Compound & Symmetry & System & Functional & Remark & Result & measured \\
\hline
AlB2 & - & (10-11)-oriented film, about 10 Å thick & r2SCAN & doubtful & workfunction 4.28 eV & - \\
VPdAu & I4mm & (110) surface, 5.8 Å film & LDA & - & workfunction 4.82 eV & - \\
In2Ga4AlSb7 & Imm2 & neutral interstitial hydrogen atom, 28-atom cell, from the pure elements & LDA & doubtful: it includes the strain energy of another functional's geometry & formation enthalpy 0.99 eV & - \\
HgCN2 & P2_1/c & arsenic substituting for carbon, 1 in 8 & rVV10 & doubtful: the cell isn't fully relaxed & net spin magnetisation per cell 1 μB; maximum local spin moment 0.247 μB & - \\
GeO & Imm2 & nanosheet, 4 layers & rVV10 & - & VBM depth below vacuum 5.51 eV & - \\
NbFeGe & Pnma & (0 0 1)-oriented surface, 10.5 Å film & PBEsol+SOC & - & workfunction 4.19 eV & - \\
SnO2 & P1 & N substituting for O (site 6 of 8), 6.25% N & HSE06@PBE & doubtful: differences from other cells or methods may come from unequal k-meshes, smearings or other settings & maximum local spin moment 0.320 μB & - \\
RbK2MoSe4 & I-42m & - & r2SCAN & doubtful: the cell and its end members may not have kept one structure & ΔH_mix relative to K3MoSe4 (I-43m) and Rb3MoSe4 (I-43m) 0.513 meV per atom & - \\
NaCrSe2 & P-3m1 & - & LDA & - & maximum local spin moment 2.992 μB & NaCrSe2 (R-3m): ordered moment = 2.36 μB (for Cr, powder neutron diffraction) \\
Y4S3O4 & Amm2 & arsenic substituting for oxygen (site 2 of 3), 1 in 12 & HSE06 & - & calculated electronic gap between occupied and empty levels 0.716 eV; net spin magnetisation per cell 1 μB; maximum local spin moment 0.468 μB & - \\
CsIF & I4/mmm & (1 0 1)-oriented surface, 8.5 Å film & r2SCAN & - & VBM depth below vacuum 4.64 eV & - \\
MgCdZn4O6 & P3 & Li substituting for Zn (site 1 of 2), 1 in 12 & r2SCAN & - & a 5.709 angstrom; c-axis lattice parameter 5.252 angstrom; average of the 4 shortest interatomic distances from the doping site 2.020 angstrom; atomic volume change ΔΩ/Ω_0 -0.670 % & - \\
TiTaNb3 & P-1 & - & PBEsol & - & average DOS within approximately ±0.4 eV of the Fermi level 1.416 states/eV per atom & - \\
CaZrIr4Si4 & P4/mmm & ruthenium substituting for iridium, 1 in 12 & PET-MAD-S 1.6 (machine-learned potential) & - & substitution energy 0.41 eV & - \\
zeta′-Au5Sn & - & zirconium substituting for tin, 1 in 4 & HSE06 & - & substitution energy -1.50 eV & - \\
Mg4Au2In & R-3m & (10-11)-oriented surface, 11.9 Å film & HSE06 & - & average DOS within approximately ±0.2 eV of the Fermi level 0.381 states/eV per atom & - \\
TiFeCoGa & F-43m & (1 1 0)-oriented surface, 6.1 Å film & r2SCAN & doubtful & surface energy σ 2.25 J m⁻² & - \\
Mg14InSn & P4/mmm & neutral interstitial nitrogen atom, 32-atom cell & LDA & - & average DOS within approximately ±0.4 eV of the Fermi level 0.408 states/eV per atom & - \\
Rh2AgSn2 & P4/mbm & - & HSE06 & doubtful: it includes the strain energy of another functional's geometry & formation energy per atom -0.50 eV per atom & - \\
AgSn & I4/m & (1 1 0)-oriented surface, 15.0 Å film & HSE06 & - & average DOS within approximately ±0.2 eV of the Fermi level 0.338 states/eV per atom & - \\
TaNiB & Cmcm & (0 0 1)-oriented surface, 4.6 Å film & SG4 & doubtful & average DOS within approximately ±0.2 eV of the Fermi level 0.867 states/eV per atom & - \\
Ba2Sr8Mg & C2/m & - & r2SCAN & - & shortest interatomic distance d_min 3.853 angstrom & - \\
BaAgBiTe3 & P2_1/m & selenium substituting for tellurium (6-fold site), 16.7% Se & HSE06 & - & a 9.393 angstrom; unit-cell parameter b 4.522 angstrom; c-axis lattice parameter 9.909 angstrom; average of the 6 shortest interatomic distances from the doping site 3.004 angstrom; atomic volume change ΔΩ/Ω_0 -2.312 % & - \\
NbWV2O8 & Cm & nitrogen substituting for oxygen (site 4 of 8), 1 in 24 & LDA & - & average DOS within approximately ±0.4 eV of the Fermi level 0.444 states/eV per atom; electron spin polarization in an energy window around E_F 62.58 %; net spin magnetisation per cell 12.48 μB; maximum local spin moment 1.831 μB & - \\